Simulation summary

ZnInGaO4 [R3m], As on O's site, ordered model, (1 Ga + 3 Zn)-coordinated O site, neutral, 1 unpaired electron
functional: r²SCAN
distance from As to Zn (the 3rd nearest Zn): 2.38 Å
stretching force constant between As and Zn (the 3rd nearest Zn): 4.7 eV/Å²